Computed values

Calculations on triclinic Lu5Sc3C6 (space group P1) with AM05 (remark: doubtful: the result may have an error that comes from the set-up or the analysis) yield an electron effective mass of 0.27 m_e.
Calculations on a neutral Sn-on-S antisite (next to 4 Ge and 2 Sn) in SnGe2STe2 (space group Pm) (24-atom cell, from the pure elements) with r²SCAN yield a formation energy of 1.81 eV.
With HSE, we obtain for a S-for-Br substitution (SBr) in a sheet of RhBr3 (substituted fraction x = 1/24) a lattice constant a of 6.321 Å, a height between the outermost atoms of 2.920 Å, a mean distance from the doped site to its 2 nearest neighbours of 2.237 Å and a change in area per atom of -0.468 %.
With MACE-MPA-0 (machine-learned potential), we obtain for In substituting for Sn in MgCd3Sn2O8 (space group Imm2) (1 in 4) a substitution energy of 1.11 eV.
Calculations on rutile RuO2 with PBEsol+DMFT yield a largest lasting moment of a d shell in the paramagnet of 0.642 μB and a largest instantaneous moment of a d shell of 1.657 μB.
With r2SCAN+rVV10, we obtain for a Mg-for-Zn substitution (MgZn) in tetragonal Zr2AuZn (space group I4/mmm) (substituted fraction x = 1/8) a substitution energy of 0.64 eV.
With HSE, we obtain for an In-for-Tl substitution (InTl) (next to 2 At and 4 Br) in orthorhombic Tl4Br3At (space group Cmmm) (substituted fraction x = 1/16) (remark: doubtful: it includes the strain energy of another functional's geometry) a substitution energy of 0.47 eV.
With rMS-RPBEl, we obtain for cubic ordered FeSi0.25Ge0.75 (space group Im-3m) a calculated band gap of 0.00 eV.
Calculations on tetragonal Cu8Ge (space group I4/mmm) with HSE12s yield a density of states within about 0.2 eV of the Fermi level of 0.204 states/eV per atom.
Calculations on a Mo-for-Zr substitution (MoZr) in rhombohedral LaZrN2 (space group R-3m) (substituted fraction x = 1/7) with r²SCAN yield a lattice constant a of 3.376 Å, a lattice constant c of 17.52 Å, a mean distance from the doped site to its 6 nearest neighbours of 2.304 Å and a change in volume per atom of -1.453 %.
With PET-MAD-S 1.6 (machine-learned potential), we obtain for trigonal Ga6As5N (space group P31m) a longitudinal speed of sound in a polycrystal of 5.036 km/s, a transverse speed of sound in a polycrystal of 2.933 km/s and an elastic Debye temperature of 354.4 K.
When undoped ZnTe (zincblende, F-43m) is measured, the band gap is 2.28 eV (300 K). With LDA, we obtain for a Re-for-Zn substitution (ReZn) in zinc-blende ZnTe (substituted fraction x = 1/16) a calculated widest gap near the Fermi level of 0.715 eV and a calculated gap between filled and empty levels of 0.000 eV.
With r²SCAN, we obtain for rhombohedral BaSr2Mg2In2 (space group R-3m) a volume of 36.2 Å³/atom.
Calculations on a (110)-oriented surface of tetragonal CoPt (space group P4/nmm) (7.6-Å-thick slab) with HSE12s yield a work function of 4.71 eV.
Calculations on a Ti-for-Lu substitution (TiLu) in hexagonal LuCuO2 (space group P63/mmc) (substituted fraction x = 1/8) with r2SCAN+D3(BJ)-ATM (remark: doubtful: the run may have ended in a false, metastable or unconverged electronic or spin state) yield a largest spin moment on one atom of 0.782 μB.
With r2SCAN+rVV10, we obtain for a Fe-for-vanadium substitution (Fe_V) (site 1 of 2) in orthorhombic TaWV2S8 (space group Pmm2) (substituted fraction x = 1/4) (remark: doubtful) a substitution energy of 2.00 eV.